First-principles data

* SiGe (Cm), +3% uniaxial strain along [100]: PBEsol strain-induced change in total energy 7.913 meV/atom, tension-positive uniaxial stress 3.857 GPa